First-principles data

- (1Cu + 1O + 1H)/Ru(0001) in geometry 909087: r2SCAN meta-GGA E − E_initial -2.08 eV